Simulation summary

## antipolar o-HfO2 (Pbca) with 6.25% Mn cation substitution compensated by 3.12% vacancies on the O sublattice, fully relaxed Hf30Mn2O62 supercell, one special quasi-random structure
HSE06 on r²SCAN+rVV10 geometries results
remark: not checked against measurements
HOMO offset relative to the polar orthorhombic Pca2_1 phase, with levels aligned at the anions: -0.17 eV
CBM relative to the polar Pca21 phase's CBM, anion-aligned: -0.03 eV